DFT results

Compound & Theory & Theoretical band gap [eV] \\
\hline
rock-salt potassium hydride & r²SCAN & 3.88 \\